Compound	Space group	System	Theory	Remark	Energy of formation [eV]
tetragonal Pt2HfSi2	I4/mmm	neutral Hf vacancy, 25-atom cell, from the pure elements	TPSS	doubtful: it includes the strain energy of another functional's geometry	2.28
monoclinic NbLuSr2O6	P2_1/c	neutral Sr vacancy, 40-atom cell, from the pure elements	PET-OMat-S+D3(BJ) (machine-learned potential)	-	8.83
monoclinic Al8CoTi3	P2/m	neutral Al vacancy (site 3 of 5), 24-atom cell, from the pure elements	MACE-MPA-0 (machine-learned potential)	-	1.76
Zn2Cr3AlSe8	R-3m	neutral Cr interstitial, 28-atom cell, from the pure elements	r2SCAN	-	1.53